Crystal & Symmetry & Functional & Remark & Calculated excess of the optical onset over the energy gap [eV] & E$_{onset}$ (direct absorption, α = 10/μm) [eV] & α$_{direct}$ at λ = 589 nm [per μm] & Limiting efficiency of a 0.5-micrometre-thick solar cell based on the direct absorption spectrum [%] \\
\hline
Tl$_{3}$Nd$_{2}$NpS$_{6}$ & C2/m & r2SCAN+rVV10 shifted to the HSE06 gap & 4f levels left out & 0.03 & 2.48 & 0.00 & 15.3 \\